Computed values

We ran hybrid DFT (HSE06) on the Cd_Ga-Cd_Ga complex in zinc blende GaP (space group F-43m) (charge -1, spin 1/2, about C2v symmetry, nucleus: P with 4 Ga at 2.35 to 2.36 Å, 6.61 Å from the atom with the most spin, mean of 4 alike) (remark: the isotropic part lacks core polarization) and found that its ³¹P isotropic hyperfine interaction a_iso is 6.95 MHz and its dipolar ³¹P hyperfine coupling T (A∥ = A_iso + 2T) is 5.27 MHz.
We ran DD-PBE0 on HSE06 geometries on Mg on In's site next to P on In's site in zinc-blende InP (space group F-43m) (charge 0, spin 1/2, about C1 symmetry, nucleus: P with 1 P at 2.27 Å and 3 In at 2.61 to 2.65 Å, 4.05 Å from the atom with the most spin) (remark: the isotropic part lacks core polarization) and found that its ³¹P isotropic hyperfine interaction a_iso is 118 MHz and its dipolar ³¹P hyperfine coupling T (A∥ = A_iso + 2T) is 20.7 MHz.